At the r2SCAN meta-GGA level, CaPt5Si2 (space group I4/mmm) shows a density of 14.34 g/cm³, an energy above competing phases of 271 meV/atom, a cohesive energy of 5.63 eV/atom and a states at Fermi level of 0.23 per eV per atom.

Measurements on V2O3 (R-3c) find a density of 4.84 g/cm³ and a cohesive energy of 6.2 eV per atom (heat of atomization of crystalline solid). At the r2SCAN meta-GGA level, rhombohedral V2O3 shows a density of 5.02 g/cm³, an energy above competing phases of -38 meV/atom and a cohesive energy of 6.21 eV/atom.

At the r2SCAN+rVV10 level, Ti2NbZn (space group I4/mmm, tetragonal) shows a density of 6.49 g/cm³, an energy above competing phases of 55 meV/atom, a cohesive energy of 4.65 eV/atom and a states at Fermi level of 1.00 per eV per atom.

According to r2SCAN meta-GGA, Pd5CuP (space group P4/mmm, tetragonal) has a density of 10.23 g/cm³, an energy above competing phases of 11 meV/atom, a cohesive energy of 4.30 eV/atom and a states at Fermi level of 0.42 per eV per atom.

According to r2SCAN meta-GGA, Cu3Cr4Te8 (space group Imm2) has a density of 6.47 g/cm³, an energy above competing phases of 12 meV/atom, a cohesive energy of 3.28 eV/atom and a states at Fermi level of 0.22 per eV per atom.

According to r2SCAN meta-GGA, Y3NiGe3 (space group C2/m, monoclinic) has a density of 6.25 g/cm³, an energy above competing phases of 6 meV/atom, a cohesive energy of 5.01 eV/atom and a states at Fermi level of 0.50 per eV per atom.

According to rev-vdW-DF2, Ba2Cd(BO3)2 (space group C2/m, monoclinic) has a density of 5.59 g/cm³ and an energy above competing phases of -26 meV/atom.

According to r2SCAN meta-GGA, ScIn3S6 (space group I4_1/amd, tetragonal) has a density of 4.07 g/cm³, an energy above competing phases of 24 meV/atom and a cohesive energy of 3.98 eV/atom.